Calculated properties

FeNiB2 (space group Amm2, orthorhombic), (010)-oriented surface, 5.8 Å thick film | GGA-PBE | avg. NN distance rNN 1.917 Å | slab thickness between the outermost nuclei 4.268 Å | shortest nearest-neighbor distance 1.731 Å
MoSSe (space group P3m1), neutral S vacancy (site 4 of 4), 36-atom cell | PBE+D3(BJ) | calculated highest occupied to lowest unoccupied eigenvalue gap 0.125 eV
CdV2O6 (space group C2/m, monoclinic), (010)-oriented surface, 5.4 Å thick film | SCAN | CBM depth below vacuum 4.98 eV
ordered MoS1.5Se0.5 (space group P3m1, trigonal), fluorine-on-sulfur substitution (site 2 of 3), on 1 of 12 sublattice sites | GGA-PBEsol | total magnetic moment per cell 1 μ_B | maximum spin magnetic moment on a single atom 0.271 μ_B
Cu2InGaO4 (space group P-3m1), (11-20) surface, 8.0 Å film | revPBE+D3(BJ) (remark: doubtful: it includes the strain energy of another functional's geometry) | specific surface energy 1.14 J/m^2
YScInN3 (space group P3m1), (11-20) surface, 10.0 Å film | r²SCAN | ionization energy 3.77 eV
RuNiGeSi (space group Pmn21), (010) surface, 5.5 Å film | GGA-PBEsol | E_vac − EF 4.78 eV
CrPSe4 (space group C2/m), sheet, 2 layers | rev-vdW-DF2 | maximum spin magnetic moment on a single atom 2.808 μ_B
Cs2PtBr6, (110) slab, ~8 Å thick, outermost Br replaced by I | GGA-PBEsol | CBM depth below vacuum 4.75 eV
B4P3N, sheet | DFT-LDA | ionization energy 5.56 eV
ordered LiZnAs0.75P0.25 (space group P-43m, cubic) | HSE06@PBE | calculated band-gap energy 1.55 eV
Zr2N2S (space group P63/mmc), neutral S vacancy, 30-atom cell | GGA-PBEsol (remark: doubtful) | total magnetic moment per cell 0.315 μ_B | maximum spin magnetic moment on a single atom 0.012 μ_B
NiAl5 (space group P2/m, monoclinic) | r²SCAN | lattice parameter a 4.733 Å | unit cell dimension b 2.803 Å | unit-cell parameter c 6.554 Å | D_calc 3.698 g/cc | avg. NN distance rNN 2.632 Å | cell angle beta (conventional cell) 90.71 °
TiCrSb2, (10-10) slab, ~14 Å thick, outermost Sb replaced by Bi | DFT-LDA | DOS within ~0.2 eV of EF 0.628 states/eV per atom | spin polarisation of the electronic states near the Fermi level 5.71 % | maximum spin magnetic moment on a single atom 2.810 μ_B
InAlO3 (space group R3c), (11-20) surface, 10.3 Å film | PBE+D3 | ionization energy 6.60 eV
TaNbFe4Al2 (space group R-3m) | MACE-MPA-0 (machine-learned potential) | compression modulus 242 GPa
TiTaSi4 (space group Amm2), neutral Ti vacancy, 30-atom cell | GGA-PBEsol | DOS within ~0.4 eV of EF 0.324 states/eV per atom
In3NAs2 (space group P3m1), (11-20) surface, 6.0 Å film | GGA-PBEsol | calculated direct band gap 0.612 eV
L21 Co2FeAl, (110)-oriented surface, 4.0 Å thick film | GGA-PBE (remark: doubtful: it includes the strain energy of another functional's geometry) | specific surface energy 2.66 J/m^2
Ag2PdO2 (space group C2/m, monoclinic), lithium-on-palladium substitution, on 1 of 7 sublattice sites | GGA-PBEsol (remark: doubtful: it includes the strain energy of another functional's geometry) | substitution energy -2.16 eV
ordered Ta0.75Nb0.25 (space group Fm-3m, cubic) | WC | DOS within ~0.4 eV of EF 1.344 states/eV per atom
1T-PtSe2 (space group P-3m1, trigonal), neutral selenium interstitial, biaxially strained by +1.6% in the (0001) plane, cell of 27 atoms | PBE+D3(BJ) | max. displacement of host atoms 1.861 Å
ordered Hf0.5Zr0.5O2 (space group P21/m, monoclinic), (010)-oriented surface, 7.1 Å thick film | PET-MAD-S 1.6 (machine-learned potential) | specific surface energy 1.23 J/m^2
Au, (111) film, about 9 Å thick, with Fe for the outermost Au | GGA-PBE | E_vac − EF 5.01 eV